First-principles data

Crystal, Space group, Case, Theory, Remark, Result
hexagonal GaN, -, "Hᵢ-B_Ga pair, charge +1, Cs symmetry, local vibrational mode: the 6th highest of 13, a bend or wag of H across its bond to N", DFT-r2SCAN, may lie within the host's longitudinal optical band, isotopic shift Δν in the harmonic approximation (¹⁰B relative to ¹¹B at the B atom of the defect) 1.8 cm⁻¹; ν_harm(¹⁵N) − ν_harm(¹⁴N) for substitution of one N at a distance of 1.01 Å from the defect H -6.5 cm⁻¹
β-Si3N4, P63/m, "interstitial H, charge +1, C3 symmetry, local vibrational mode: the highest of 3, mainly a stretch of N-H", DFT-r2SCAN, "rough, as the stretch pulls hard on its neighbours", change in harmonic wavenumber upon deuteration at the defect's H site -645.7 cm⁻¹; harmonic isotopic frequency ratio ω_H/ω_D (D substituted for the H atom of the defect) 1.360; ν_harm(¹⁵N) − ν_harm(¹⁴N) for substitution of one N at a distance of 1.08 Å from the defect H -5.5 cm⁻¹
4H-SiC, -, "Cᵢ-P_C pair, 4H polytype, charge +1, C1 symmetry, local vibrational mode: the highest of 2, mainly a stretch of C-C", DFT-r2SCAN, -, "harmonic isotope shift ν(¹³C) − ν(¹²C) for substitution of the defect C atom -24.9 cm⁻¹; Δω_harm (¹²C→¹³C, one C at 1.48 Å from defect C) -17.1 cm⁻¹"
monoclinic HfO₂, "P2₁/c, No. 14", "Si_Hf-C_O pair, charge +3, at a 3-fold site of O, C1 symmetry, local vibrational mode: the highest of 2, mainly a stretch of O-C", DFT-r2SCAN, "its lab check passed, but had no case like this", harmonic isotope shift ν(¹³C) − ν(¹²C) for substitution of the defect C atom -30.8 cm⁻¹; Δω_harm (²⁸Si→³⁰Si at defect Si) -0.9 cm⁻¹; harmonic isotopic shift on replacing ¹⁶O with ¹⁸O at a site 1.33 Å from the defect's C -21.7 cm⁻¹
α-Al₂O₃, -, "Nᵢ center, charge 0, C1 symmetry, local vibrational mode: the only one found about its light atoms, mainly a stretch of O-N", DFT-r2SCAN, "its lab check passed, but had no case like this", harmonic ¹⁴N → ¹⁵N isotope shift for the defect N atom -22.1 cm⁻¹; harmonic isotopic shift on replacing ¹⁶O with ¹⁸O at a site 1.33 Å from the defect's N -36.3 cm⁻¹
quartz (SiO₂), "P3₂21, No. 154", "Bᵢ center, charge -1, C1 symmetry, local vibrational mode: the 2nd highest of 2, an asymmetric Si-B-Si stretch, in a phonon gap", DFT-r2SCAN, "its lab check passed, but had no case like this", isotopic shift Δν in the harmonic approximation (¹⁰B relative to ¹¹B at the B atom of the defect) 31.0 cm⁻¹
cubic In₂O₃, -, "Nᵢ center, charge 0, C1 symmetry, local vibrational mode: the 3rd highest of 3, in a phonon gap", DFT-r2SCAN, "its lab check passed, but had no case like this", harmonic ¹⁴N → ¹⁵N isotope shift for the defect N atom -4.1 cm⁻¹
diamond cubic Si, "Fd-3m, No. 227", "O_Si center, charge -1, C2v symmetry, local vibrational mode: the highest of 2, an asymmetric Si-O-Si stretch", DFT-r2SCAN, -, ν_harm(¹⁸O) − ν_harm(¹⁶O) for isotopic substitution of the defect O -39.6 cm⁻¹
InGaZnO4, P2/m, "interstitial H next to interstitial O, Ga and Zn ordered in rows, charge -1, C1 but nearly Cs symmetry, local vibrational mode: the 4th highest of 4 found about its light atoms", DFT-r2SCAN, "its lab check passed, but had no case like this; the defect has a further local mode, which wasn't calculated", ν_harm(¹⁸O) − ν_harm(¹⁶O) for isotopic substitution of the defect O -3.4 cm⁻¹